Simulation summary

compound & space group & system & theory & remark & result \\
\hline
Al3As2Sb & P6_3mc & neutral vacancy on the antimony sublattice, 48-site supercell & TPSS & doubtful: the moment doesn't fit the electron count, so bands are partly filled on this k-mesh & calculated highest occupied to lowest unoccupied eigenvalue gap 0.000 eV \\
rock-salt SnSe & - & rhenium on the tin site, 1/16 substitution & DFT (LDA) & doubtful: the moment doesn't fit the electron count, so bands are partly filled on this k-mesh & calculated highest occupied to lowest unoccupied eigenvalue gap 0.000 eV \\
Al4InBAs6 & P3m1 & germanium on the arsenic site (site 4 of 6), 1/24 substitution & DFT-HSE06 & - & calculated highest occupied to lowest unoccupied eigenvalue gap 0.000 eV \\
ReSTe & I-4m2 & Hf substituting for Re, 1 in 8 & DFT-PBEsol & - & calculated highest occupied to lowest unoccupied eigenvalue gap 0.000 eV \\
Ga2Al4P3As3 & P3m1 & Si substituting for Ga (site 1 of 2), 1 in 8 & DFT-HSE06 & - & calculated highest occupied to lowest unoccupied eigenvalue gap 0.000 eV \\
TeAs2 & P-3m1 & antimony on the arsenic site (site 3 of 3), 1/42 substitution & optB88-vdW & - & calculated highest occupied to lowest unoccupied eigenvalue gap 0.000 eV \\
Sb4Te3 & R-3m & sulfur on the tellurium site (3-fold site), 1/12 substitution & DFT-HSE06 & - & calculated highest occupied to lowest unoccupied eigenvalue gap 0.036 eV \\
NaCs2AsBr6 & Fm-3m & neutral vacancy on the bromine sublattice, 30-site supercell & B3LYP & - & calculated highest occupied to lowest unoccupied eigenvalue gap 1.944 eV; total spin moment per cell 1 μ_B; largest local magnetic moment (spin contribution) 0.522 μ_B \\
HgCd2S2Se & I-4m2 & arsenic on the sulfur site, 1/10 substitution & DFT-PBEsol & - & calculated highest occupied to lowest unoccupied eigenvalue gap 0.000 eV; calculated maximum gap around the Fermi energy 0.286 eV \\
CsH4MnO2F4 & C2/c & - & DFT-HSE06 & - & calculated highest occupied to lowest unoccupied eigenvalue gap 3.844 eV; largest local magnetic moment (spin contribution) 3.760 μ_B \\
PdCr2Te6 & - & neutral vacancy on the tellurium sublattice in a sheet, 36-site supercell & DFT-HSE06 & doubtful: the moment doesn't fit the electron count, so bands are partly filled on this k-mesh & calculated highest occupied to lowest unoccupied eigenvalue gap 0.000 eV; total spin moment per cell 22.11 μ_B; largest local magnetic moment (spin contribution) 3.404 μ_B \\
GaIn4BAs6 & P1 & - & r2SCAN+D4 & - & calculated highest occupied to lowest unoccupied eigenvalue gap 0.000 eV \\
Sn2Pb4Se3Te3 & P1 & neutral interstitial copper atom, 24-site supercell & DFT-PBEsol & - & calculated highest occupied to lowest unoccupied eigenvalue gap 0.000 eV \\
Al6Ge5 & R-3c & palladium on the germanium site (4-fold site), 1/20 substitution & mBEEF & - & calculated highest occupied to lowest unoccupied eigenvalue gap 0.000 eV \\
Ca2NiN2 & I4/mmm & In substituting for Ni, 1 in 6 & DFT-HSE06 & - & calculated highest occupied to lowest unoccupied eigenvalue gap 0.708 eV; largest local magnetic moment (spin contribution) 1.247 μ_B \\
beta-NiB4O7 & - & - & PBE0-1/3 & - & calculated highest occupied to lowest unoccupied eigenvalue gap 7.124 eV; largest local magnetic moment (spin contribution) 1.784 μ_B \\